Computed values

Q: What does r2SCAN shifted to the HSE06 gap give for HfP2O7 in P21/c, No. 14?
A: The refractive index in the long-wavelength limit is 1.60, the ε∞ is 2.56, the 589 nm refractive index is 1.61, the Δn(λ → ∞) is 0.016, the birefringence (λ = 589 nm) is 0.018 and the Abbe value is 61.

Q: What does r2SCAN shifted to the HSE06 gap give for Ba2RuO3 in Immm?
A: The refractive index in the long-wavelength limit is 2.77, the ε∞ is 7.68, the 589 nm refractive index is 2.69, the Δn(λ → ∞) is 0.757, the birefringence (λ = 589 nm) is 0.383 and the energy at which direct absorption first reaches 1 per micrometre is 1.28 eV.

Q: What does r2SCAN+rVV10 shifted to the HSE06 gap give for LiTl2SbS4 in I-4?
A: The refractive index in the long-wavelength limit is 2.50, the ε∞ is 6.23, the 589 nm refractive index is 2.71, the Δn(λ → ∞) is 0.146, the birefringence (λ = 589 nm) is 0.196 and the energy at which direct absorption first reaches 1 per micrometre is 2.77 eV.

Q: What does r2SCAN+rVV10 shifted to the HSE06 gap give for SrKSb in P4/nmm, No. 129?
A: The refractive index in the long-wavelength limit is 2.45, the ε∞ is 6.00, the 589 nm refractive index is 3.07, the Δn(λ → ∞) is 0.038, the birefringence (λ = 589 nm) is 0.014 and the energy at which direct absorption first reaches 1 per micrometre is 2.00 eV.

Q: What does r2SCAN+rVV10 shifted to the HSE06 gap give for ThPb2Cl8 in Cm, No. 8?
A: The refractive index in the long-wavelength limit is 2.06, the ε∞ is 4.22, the 589 nm refractive index is 2.12, the Δn(λ → ∞) is 0.175, the birefringence (λ = 589 nm) is 0.195 and the Abbe value is 24.

Task: estimate the r2SCAN shifted to the HSE06 gap result for Ca2Mg2CuP3 in P63/mmc.
Answer: refractive index in the long-wavelength limit 2.83, ε∞ 8.01, 589 nm refractive index 3.25, Δn(λ → ∞) 0.081, birefringence (λ = 589 nm) 0.233 and energy at which direct absorption first reaches 1 per micrometre 2.27 eV

Q: What does r2SCAN+rVV10 shifted to the HSE06 gap give for CrBiS3 in P21/m, No. 11?
A: The refractive index in the long-wavelength limit is 3.26, the ε∞ is 10.6, the 589 nm refractive index is 3.62, the Δn(λ → ∞) is 0.432, the birefringence (λ = 589 nm) is 0.147 and the energy at which direct absorption first reaches 1 per micrometre is 1.21 eV.

Task: estimate the r2SCAN shifted to the HSE06 gap result for Pb2Sb2O7 in Ima2.
Answer: refractive index in the long-wavelength limit 2.17, ε∞ 4.69, 589 nm refractive index 2.24, Δn(λ → ∞) 0.031, birefringence (λ = 589 nm) 0.036 and Abbe value 20

Task: estimate the r2SCAN+rVV10 shifted to the HSE06 gap result for C3H11Br3InNSi in P21/c, No. 14.
Answer: refractive index in the long-wavelength limit 1.70, ε∞ 2.89, 589 nm refractive index 1.73, Δn(λ → ∞) 0.046, birefringence (λ = 589 nm) 0.051 and Abbe value 34

Q: What does r2SCAN shifted to the HSE06 gap give for LiPaNpO6 in P-31c?
A: The refractive index in the long-wavelength limit is 2.21, the ε∞ is 4.90, the 589 nm refractive index is 2.29, the Δn(λ → ∞) is 0.022, the birefringence (λ = 589 nm) is 0.027 and the Abbe value is 20.

Q: What does r2SCAN+U shifted to the HSE06 gap give for CeBaO2I in Cmcm, No. 63?
A: The refractive index in the long-wavelength limit is 1.94, the ε∞ is 3.78, the 589 nm refractive index is 1.99, the Δn(λ → ∞) is 0.083, the birefringence (λ = 589 nm) is 0.091 and the energy at which direct absorption first reaches 1 per micrometre is 2.97 eV.

Q: What does r2SCAN+rVV10 shifted to the HSE06 gap give for HfGa2Br4Cl2 in C2/m, No. 12?
A: The refractive index in the long-wavelength limit is 2.10, the ε∞ is 4.42, the 589 nm refractive index is 2.19, the Δn(λ → ∞) is 0.087, the birefringence (λ = 589 nm) is 0.112 and the Abbe value is 16.

Q: What does r2SCAN shifted to the HSE06 gap give for AlAg9S6 in P1, No. 1?
A: The refractive index in the long-wavelength limit is 2.86, the ε∞ is 8.20, the 589 nm refractive index is 3.03, the Δn(λ → ∞) is 0.069, the birefringence (λ = 589 nm) is 0.119 and the energy at which direct absorption first reaches 1 per micrometre is 1.08 eV.

Q: What does r2SCAN+rVV10 shifted to the HSE06 gap give for NpTm3Cs3S8 in R-3m, No. 166?
A: The refractive index in the long-wavelength limit is 2.10, the ε∞ is 4.41, the 589 nm refractive index is 2.18, the Δn(λ → ∞) is 0.102, the birefringence (λ = 589 nm) is 0.130 and the Abbe value is 18.

Q: What does r2SCAN shifted to the HSE06 gap give for PaLi2Cl6 in P42/mnm, No. 136?
A: The refractive index in the long-wavelength limit is 1.71, the ε∞ is 2.93, the 589 nm refractive index is 1.73, the Δn(λ → ∞) is 0.026, the birefringence (λ = 589 nm) is 0.028 and the Abbe value is 45.

Q: What does r2SCAN+U shifted to the HSE06 gap give for BaMoF7 in P21/c?
A: The refractive index in the long-wavelength limit is 1.65, the ε∞ is 2.71, the 589 nm refractive index is 1.68, the Δn(λ → ∞) is 0.028, the birefringence (λ = 589 nm) is 0.032 and the energy at which direct absorption first reaches 1 per micrometre is 2.96 eV.

Task: estimate the r2SCAN shifted to the HSE06 gap result for KAgS2O7 in P-1.
Answer: refractive index in the long-wavelength limit 1.62, ε∞ 2.62, 589 nm refractive index 1.63, Δn(λ → ∞) 0.021, birefringence (λ = 589 nm) 0.022 and Abbe value 69

Q: What does r2SCAN shifted to the HSE06 gap give for Li2TlAgCl6 in R3?
A: The refractive index in the long-wavelength limit is 1.99, the ε∞ is 3.97, the 589 nm refractive index is 2.16, the Δn(λ → ∞) is 0.003, the birefringence (λ = 589 nm) is 0.027 and the energy at which direct absorption first reaches 1 per micrometre is 2.46 eV.

Q: What does r2SCAN shifted to the HSE06 gap give for RuK2Cs2O4 in C2/m, No. 12?
A: The refractive index in the long-wavelength limit is 1.95, the ε∞ is 3.79, the 589 nm refractive index is 2.17, the Δn(λ → ∞) is 0.250, the birefringence (λ = 589 nm) is 0.448 and the energy at which direct absorption first reaches 1 per micrometre is 2.10 eV.

Task: estimate the r2SCAN shifted to the HSE06 gap + SOC result for BiF3 in Cmcm, No. 63.
Answer: refractive index in the long-wavelength limit 1.88, ε∞ 3.52, 589 nm refractive index 1.92, Δn(λ → ∞) 0.045, birefringence (λ = 589 nm) 0.045 and Abbe value 33
Experimentally, BiF3 (cubic, Fm-3m) has a refractive index of 1.74 (at 589 nm).

Task: estimate the r2SCAN shifted to the HSE06 gap result for LiSr2CuN2 in P42/mnm.
Answer: refractive index in the long-wavelength limit 2.48, ε∞ 6.15, 589 nm refractive index 2.81, Δn(λ → ∞) 0.060, birefringence (λ = 589 nm) 0.038 and energy at which direct absorption first reaches 1 per micrometre 1.61 eV

Task: estimate the r2SCAN shifted to the HSE06 gap result for SiO2 in C2/c, No. 15.
Answer: refractive index in the long-wavelength limit 1.47, ε∞ 2.15, 589 nm refractive index 1.47, Δn(λ → ∞) 0.006, birefringence (λ = 589 nm) 0.006 and Abbe value 91
When SiO2 (amorphous) is measured, the refractive index is 1.458 (fibre core) and the electronic permittivity is 2.098 (extrapolated from visible refractive index, refractive index dispersion). When SiO2 (quartz, P3121) is measured, the size of the birefringence is 0.009 (approximate value).

Task: estimate the r2SCAN shifted to the HSE06 gap result for V2PuHgO8 in C2/m, No. 12.
Answer: refractive index in the long-wavelength limit 1.98, ε∞ 3.91, 589 nm refractive index 2.04, Δn(λ → ∞) 0.097, birefringence (λ = 589 nm) 0.113 and Abbe value 22

Task: estimate the r2SCAN+U shifted to the HSE06 gap result for Fe3B7O13I boracite in F-43c, No. 219.
Answer: refractive index in the long-wavelength limit 1.86, ε∞ 3.45, 589 nm refractive index 1.89, Abbe value 40, energy at which direct absorption first reaches 1 per micrometre 3.95 eV and calculated onset energy in excess of the band gap Eg 0.02 eV